Computed values

1. anti-NiAs-type niobium(III) nitride: phonons alone in r²SCAN, at 300 K mean free path of electrons at 300 K in r2SCAN 15.6 nm